Calculated properties

We ran DFT (PBE) on TiSiO₄ (titanium orthosilicate) (No. 65) (+1.6% isotropic strain within the (001) plane) (remark: doubtful) and found that its mean high-frequency relative permittivity is 5.797.
When rutile hafnium dioxide is calculated with DFT (PBEsol), the mean high-frequency relative permittivity is 4.723, the long-wavelength refractive index n_∞ averaged over polarisation directions is 2.173 and the optical birefringence (extraordinary minus ordinary) is 0.134. Experimentally, HfO2 (phase not stated) has an electronic permittivity of 4 (from refractive index squared) and a refractive index of 2.122 (at 589 nm).